Calculated properties

a cubic MgAl$_2$O$_4$(100)/cubic SrTiO$_3$(100) junction, lattice match 2 was studied in r2SCAN+rVV10 with HSE06 band edges, where its ΔE$_v$ (MgAl$_2$O$_4$ relative to SrTiO$_3$) equals -1.25 eV and its ΔE$_c$ (MgAl$_2$O$_4$ relative to SrTiO$_3$) equals 2.68 eV.